At the r2SCAN+D3(BJ) level, AgAlSSe (Pm, #6) shows a ⟨d_NN⟩ (Ag site, 4-fold coordination) of 2.671 Å.